Simulation summary

Crystal; Symmetry; System; Theory; Remark; Result
Ti3B4; Immm; (100) top surface, current along [010], single crystal with fully diffuse surfaces; r2SCAN + a Boltzmann size-effect model; "not checked against measurements; its bulk resistivity comes from a calculation that missed its lab check"; "thin-film resistivity at 295 K (5 nm thick) 41.0 μΩ cm; thin-film resistivity at 295 K (10 nm thick) 29.5 μΩ cm; thin-film resistivity at 295 K (20 nm thick) 23.1 μΩ cm"
orthorhombic Ni₅Ga₃; Cmmm, no. 65; (010) top surface, current along [001], single crystal, fully diffuse surfaces, setting with a < b; r2SCAN + a Boltzmann size-effect model; "not checked against measurements; its bulk resistivity comes from a calculation that missed its lab check"; "thin-film resistivity at 295 K (5 nm thick) 21.0 μΩ cm; thin-film resistivity at 295 K (10 nm thick) 17.2 μΩ cm; thin-film resistivity at 295 K (20 nm thick) 15.1 μΩ cm"
theta-CuGa2; P4/mmm; (100) top surface, current along [010], single crystal with fully diffuse surfaces; r2SCAN + a Boltzmann size-effect model; "not checked against measurements; its bulk resistivity comes from a calculation that missed its lab check"; "thin-film resistivity at 295 K (5 nm thick) 13.1 μΩ cm; thin-film resistivity at 295 K (10 nm thick) 9.79 μΩ cm; thin-film resistivity at 295 K (20 nm thick) 8.04 μΩ cm"
CaCu5-type LaCu₅; -; J ⟂ [1̄21̄0] within the (101̄1) surface plane, single crystal, Fuchs-Sondheimer-type diffuse surfaces with p = 0; r2SCAN + a Boltzmann size-effect model; "not checked against measurements; its bulk resistivity comes from a calculation that missed its lab check; the phonons aren't converged"; "thin-film resistivity at 295 K (5 nm thick) 40.9 μΩ cm; thin-film resistivity at 295 K (10 nm thick) 32.6 μΩ cm; thin-film resistivity at 295 K (20 nm thick) 28.6 μΩ cm"
tetragonal ScCu₂; I4/mmm, no. 139; J ⟂ [010] within the (100) surface plane, single crystal, Fuchs-Sondheimer-type diffuse surfaces with p = 0; r2SCAN + a Boltzmann size-effect model; "not checked against measurements; its bulk resistivity comes from a calculation that missed its lab check"; "thin-film resistivity at 295 K (5 nm thick) 27.3 μΩ cm; thin-film resistivity at 295 K (10 nm thick) 21.6 μΩ cm; thin-film resistivity at 295 K (20 nm thick) 18.2 μΩ cm"
L12 TaIr₃; -; monocrystalline, zero surface specularity, mean over crystallographic orientations; RPBE + a Boltzmann size-effect model; "not checked against measurements; its bulk resistivity comes from a calculation that missed its lab check"; "thin-film resistivity at 295 K (5 nm thick) 21.6 μΩ cm; thin-film resistivity at 295 K (10 nm thick) 15.7 μΩ cm; thin-film resistivity at 295 K (20 nm thick) 12.4 μΩ cm; thin-film resistivity at 295 K (50 nm thick) 10.2 μΩ cm"
orthorhombic TiNi₂Cu; Pmmn, no. 59; (111) top surface, current along [101̄], single crystal, fully diffuse surfaces, setting with a < b; r2SCAN + a Boltzmann size-effect model; "not checked against measurements; its bulk resistivity comes from a calculation that missed its lab check"; "thin-film resistivity at 295 K (5 nm thick) 35.5 μΩ cm; thin-film resistivity at 295 K (10 nm thick) 27.7 μΩ cm; thin-film resistivity at 295 K (20 nm thick) 23.5 μΩ cm"
hexagonal rhodium monoboride; P6₃/mmc, no. 194; monocrystalline, zero surface specularity, mean over crystallographic orientations; PBEsol + a Boltzmann size-effect model; "not checked against measurements; its bulk resistivity comes from a calculation that missed its lab check"; "thin-film resistivity at 295 K (5 nm thick) 24.1 μΩ cm; thin-film resistivity at 295 K (10 nm thick) 16.5 μΩ cm; thin-film resistivity at 295 K (20 nm thick) 12.2 μΩ cm; thin-film resistivity at 295 K (50 nm thick) 9.35 μΩ cm"
PtPb; P63/mmc; averaged over orientations, single crystal with fully diffuse surfaces; r2SCAN + a Boltzmann size-effect model; "not checked against measurements; its bulk resistivity comes from a calculation that missed its lab check"; "thin-film resistivity at 295 K (5 nm thick) 30.1 μΩ cm; thin-film resistivity at 295 K (10 nm thick) 24.1 μΩ cm; thin-film resistivity at 295 K (20 nm thick) 21.0 μΩ cm; thin-film resistivity at 295 K (50 nm thick) 19.3 μΩ cm"
AlB2-type tantalum diboride; -; monocrystalline, zero surface specularity, mean over crystallographic orientations; r2SCAN + a Boltzmann size-effect model; "not checked against measurements; its bulk resistivity comes from a calculation that missed its lab check"; "thin-film resistivity at 295 K (5 nm thick) 17.3 μΩ cm; thin-film resistivity at 295 K (10 nm thick) 14.4 μΩ cm; thin-film resistivity at 295 K (20 nm thick) 12.8 μΩ cm; thin-film resistivity at 295 K (50 nm thick) 12.0 μΩ cm"
cuprostibite (dicopper antimonide); -; J ⟂ [11̄0] within the (110) surface plane, single crystal, Fuchs-Sondheimer-type diffuse surfaces with p = 0; r2SCAN + a Boltzmann size-effect model; "not checked against measurements; its bulk resistivity comes from a calculation that missed its lab check"; "thin-film resistivity at 295 K (5 nm thick) 27.0 μΩ cm; thin-film resistivity at 295 K (10 nm thick) 19.3 μΩ cm; thin-film resistivity at 295 K (20 nm thick) 15.2 μΩ cm"
B19 MoPt; -; monocrystalline, zero surface specularity, mean over crystallographic orientations; RPBE + a Boltzmann size-effect model; "not checked against measurements; its bulk resistivity comes from a calculation that missed its lab check"; "thin-film resistivity at 295 K (5 nm thick) 39.2 μΩ cm; thin-film resistivity at 295 K (10 nm thick) 32.7 μΩ cm; thin-film resistivity at 295 K (20 nm thick) 29.5 μΩ cm; thin-film resistivity at 295 K (50 nm thick) 27.7 μΩ cm"
tetragonal YAu₂Si₂; I4/mmm, no. 139; J ⟂ [010] within the (100) surface plane, single crystal, Fuchs-Sondheimer-type diffuse surfaces with p = 0; r2SCAN + a Boltzmann size-effect model; "not checked against measurements; its bulk resistivity comes from a calculation that missed its lab check"; "thin-film resistivity at 295 K (5 nm thick) 30.9 μΩ cm; thin-film resistivity at 295 K (10 nm thick) 24.5 μΩ cm; thin-film resistivity at 295 K (20 nm thick) 21.0 μΩ cm"
epsilon-Ti2N; P42/mnm; (100) top surface, current along [001], single crystal with fully diffuse surfaces; r2SCAN + a Boltzmann size-effect model; "not checked against measurements; its bulk resistivity comes from a calculation that missed its lab check"; "thin-film resistivity at 295 K (5 nm thick) 17.4 μΩ cm; thin-film resistivity at 295 K (10 nm thick) 15.1 μΩ cm; thin-film resistivity at 295 K (20 nm thick) 14.0 μΩ cm"
half-Heusler MgNiBi; -; monocrystalline, zero surface specularity, mean over crystallographic orientations; PBEsol + a Boltzmann size-effect model; "not checked against measurements; its bulk resistivity comes from a calculation that missed its lab check"; "thin-film resistivity at 295 K (5 nm thick) 20.3 μΩ cm; thin-film resistivity at 295 K (10 nm thick) 15.1 μΩ cm; thin-film resistivity at 295 K (20 nm thick) 12.3 μΩ cm; thin-film resistivity at 295 K (50 nm thick) 10.7 μΩ cm"
hexagonal SrAu₅; P6/mmm, no. 191; monocrystalline, zero surface specularity, mean over crystallographic orientations; RPBE + a Boltzmann size-effect model; "not checked against measurements; its bulk resistivity comes from a calculation that missed its lab check"; "thin-film resistivity at 295 K (5 nm thick) 32.3 μΩ cm; thin-film resistivity at 295 K (10 nm thick) 25.2 μΩ cm; thin-film resistivity at 295 K (20 nm thick) 21.5 μΩ cm; thin-film resistivity at 295 K (50 nm thick) 19.3 μΩ cm"